Simulation summary

Task: estimate the DFT-PBE result for Nb2TaCN2 (P3m1, no. 156).
Answer: formation energy per atom -0.95 eV atom⁻¹